## V6RhCu in Pm-3, (211) surface
DFT-r2SCAN results
electron work function: 4.19 eV

## (112̄1) MoAlSi surface in P3₂12
DFT-r2SCAN results
electron work function: 4.52 eV

## W₂B (tungsten hemiboride) in I4/mcm, (112) surface plane
DFT-r2SCAN results
electron work function: 4.20 eV

## (331) Heusler Au₂MnAl surface
DFT-r2SCAN results
electron work function: 4.61 eV

## (112) CePdIn₄ surface in Cmcm
DFT-r2SCAN results
electron work function: 4.01 eV

## HfNbC2 in R-3m, (10-14) surface
DFT-r2SCAN results
electron work function: 3.57 eV

## LaCu2In2 in C2/m, (40-1) surface
r2SCAN+rVV10 results
electron work function: 3.87 eV

## (110) Nb₃As surface in P4₂/n
DFT-r2SCAN results
electron work function: 3.42 eV

## (112̄2) Ni₂NbGa surface in P6₃/mmc
DFT-r2SCAN results
electron work function: 4.16 eV

## (101̄) Th₂CI₃ surface in C2/m
DFT-r2SCAN results
electron work function: 3.71 eV

## Fe8Si in I4/mmm, (310) surface
DFT-r2SCAN results
electron work function: 3.90 eV

## MoN (molybdenum mononitride) in P6₃/mmc, (101̄3) surface plane
DFT-r2SCAN results
electron work function: 3.92 eV
experiment: MoN (phase not stated): work function = 5.33 eV (capacitor top electrode material)

## (110) Mg₃SnO surface in Pm3̄m
DFT-r2SCAN results
electron work function: 2.74 eV

## (100) Er₅Pt₂Tl₄ surface in Pbam
DFT-r2SCAN results
electron work function: 3.57 eV

## BaCdBi2 in I4/mmm, (118) surface
r2SCAN+rVV10 results
electron work function: 3.49 eV

## HfZr2Co9 in R-3m, (11-26) surface
DFT-r2SCAN results
electron work function: 4.23 eV

## Tb3Ni4Si4 in Immm, (114) surface, no spin
DFT-r2SCAN results
electron work function: 3.92 eV

## (110) BaCd surface in Pm3̄m
r2SCAN+rVV10 results
electron work function: 2.61 eV

## (101) HfWSi surface in Pnma
r2SCAN+rVV10 results
electron work function: 3.93 eV

## (001) LaIrCu surface in Imma
DFT-r2SCAN results
electron work function: 2.97 eV

## Heusler Co2MnGa in Fm-3m, (210) surface
DFT-r2SCAN results
electron work function: 4.31 eV

## LaSnO in P4/nmm, (102) surface
DFT-r2SCAN results
electron work function: 2.88 eV

## Ti6InBi in Pm-3, (211) surface
DFT-r2SCAN results
electron work function: 3.68 eV

## TiO (titanium(II) oxide) in Fm3̄m, (100) surface plane
DFT-PBEsol results
electron work function: 2.02 eV
experiment: TiO (phase not stated): work function = 4.7 eV (photoemission spectroscopy)

## (202̄1) YCo₃Ga₂ surface in P6/mmm
DFT-r2SCAN results
electron work function: 4.24 eV

## In₃SbTe₂ (indium antimony telluride) in Immm, (011) surface plane
r2SCAN+rVV10 results
electron work function: 4.42 eV

## (100) YMoC₂ surface in Pnma
DFT-r2SCAN results
electron work function: 4.09 eV

## (0001) TlNbS₂ surface in P6̄m2
DFT-r2SCAN results
electron work function: 2.90 eV

## (101̄1) Hf₄GaC₂ surface in P6₃/mmc
DFT-r2SCAN results
electron work function: 3.67 eV

## (331) YPb₃ surface in Pm3̄m
DFT-r2SCAN results
electron work function: 3.68 eV

## Ni2MnAl in Fm-3m, (210) surface
DFT-r2SCAN results
electron work function: 4.27 eV

## (100) ZrTiC surface in C2/m
DFT-r2SCAN results
electron work function: 4.45 eV